Simulation summary

LDA gives YAlSi2 (P-3m1) an average DOS within approximately ±0.4 eV of the Fermi level of 0.310 states/eV per atom.
HSE06+D3(BJ) predicts that Sb incorporated on the Ta sublattice (Sb_Ta) in S3SeTaW (Cm, #8) (16.7% Sb) has an average DOS within approximately ±0.4 eV of the Fermi level of 0.193 states/eV per atom.